r2SCAN run on Tc7Ir (P-6m2, no. 187) finished: K0 = 333 GPa
PBEsol run on GaHf2TaO8 (I-42m, no. 121) finished: K0 = 233 GPa